{"formula": "Cu2InGaO4", "sg": "#164", "xc": "r²SCAN", "electron effective mass m* [m0]": 0.48}
{"formula": "Mg2GeSiN4", "sg": "#7", "xc": "rSCAN", "electron effective mass m* [m0]": 0.32}
{"formula": "HfSiO4 (hafnium silicate)", "sg": "#166", "xc": "LAK", "electron effective mass m* [m0]": 0.89}
{"formula": "Cd3ZnSe4", "sg": "#8", "xc": "GLLB-SC", "electron effective mass m* [m0]": 0.10}
{"formula": "YScO3 (yttrium scandate)", "sg": "#194", "xc": "GGA-PBEsol", "electron effective mass m* [m0]": 0.90}
{"formula": "ZnO (zinc oxide)", "xc": "GGA-PBEsol", "electron effective mass m* [m0]": 0.14, "experiment": "electron mass = 0.24 m_e (298 K)"}
{"formula": "Al4PAs2Sb", "sg": "#6", "xc": "MS2", "remark": "doubtful", "electron effective mass m* [m0]": 0.31}
{"formula": "In2GaAlO6", "sg": "#8", "case": "-2.4% biaxial strain in the (100) plane", "xc": "GGA-PBEsol", "electron effective mass m* [m0]": 0.24}
{"formula": "cubic ScPb2TaO6", "sg": "Fm-3m", "xc": "r²SCAN", "electron effective mass m* [m0]": 0.29}
{"formula": "CuAlTe2 (copper aluminum ditelluride)", "case": "ultrathin sheet, +6% uniaxial strain in its plane, at right angles to a shortest lattice vector", "xc": "PW91", "electron effective mass m* [m0]": 0.20}
{"formula": "KScTi2O6", "sg": "Pmm2", "xc": "GGA-PBE", "remark": "doubtful", "electron effective mass m* [m0]": 1.38}
{"formula": "ScYSi2O7", "sg": "#5", "case": "on the lattice of ScInSi2O7", "xc": "GGA-PBEsol", "electron effective mass m* [m0]": 1.93}
{"formula": "orthorhombic lead fluoride", "case": "+1% biaxial strain in the (010) plane", "xc": "GGA-PBE", "remark": "doubtful", "electron effective mass m* [m0]": 0.86}
{"formula": "YTaO4 (yttrium tantalate)", "sg": "#115", "xc": "r²SCAN", "remark": "doubtful", "electron effective mass m* [m0]": 0.73}
{"formula": "Hf2ZrTiO8", "sg": "#6", "case": "+3% biaxial strain in the (010) plane", "xc": "GGA-PBEsol", "remark": "doubtful", "electron effective mass m* [m0]": 4.09}
{"formula": "hexagonal InGaO3", "sg": "P63/mmc", "case": "+1% biaxial strain in the (0001) plane", "xc": "GGA-PBE", "electron effective mass m* [m0]": 0.19}
{"formula": "ScCu3Al2O6", "sg": "#12", "xc": "r²SCAN", "electron effective mass m* [m0]": 0.70}
{"formula": "ZrSi4C5", "sg": "#156", "xc": "GGA-PBEsol", "electron effective mass m* [m0]": 0.27}
{"formula": "YBiIn2O6", "sg": "#164", "xc": "GGA-PBEsol", "electron effective mass m* [m0]": 0.45}
{"formula": "Sn4S5Se3", "sg": "#6", "case": "Pm order with 50% unlike pairs", "xc": "LDA", "remark": "doubtful", "electron effective mass m* [m0]": 0.32}
{"formula": "In2AlPAs2", "sg": "#8", "case": "at 8 GPa", "xc": "GGA-PBEsol", "electron effective mass m* [m0]": 0.08}
{"formula": "Sc2InAlN4", "sg": "#47", "case": "at 20 GPa", "xc": "LDA", "electron effective mass m* [m0]": 0.22}
{"formula": "OsSbS", "sg": "P21/c", "xc": "LDA", "remark": "doubtful", "electron effective mass m* [m0]": 0.80}
{"formula": "LaLuO3 (lanthanum lutetium oxide)", "sg": "#164", "xc": "GGA-PBEsol", "electron effective mass m* [m0]": 1.48}
{"formula": "Al2PAs", "sg": "R3m", "xc": "GGA-PBE", "electron effective mass m* [m0]": 0.33}
{"formula": "Cs2Fe2Cl3I3", "sg": "#8", "xc": "AM05+U", "remark": "doubtful", "electron effective mass m* [m0]": 7.67}
{"formula": "SiGeN2O", "sg": "#4", "xc": "GGA-PBEsol", "electron effective mass m* [m0]": 0.42}
{"formula": "La2GaInO6", "sg": "#148", "xc": "LDA", "electron effective mass m* [m0]": 0.57}
{"formula": "BaSrHf2O6", "sg": "#123", "case": "-0.8% biaxial strain in the (110) plane", "xc": "RPBE", "electron effective mass m* [m0]": 0.49}
{"formula": "anti-Ruddlesden-Popper Ca4Sb2O", "sg": "I4/mmm", "case": "+0.8% biaxial strain in the (001) plane", "xc": "PBE+D3(BJ)", "electron effective mass m* [m0]": 0.20}
{"formula": "SnSi4C5", "sg": "I-4m2", "xc": "GFN1-xTB (tight binding)", "electron effective mass m* [m0]": 0.44}
{"formula": "GePS3", "sg": "Pc", "case": "on the lattice of SnPS3", "xc": "rVV10", "electron effective mass m* [m0]": 0.71}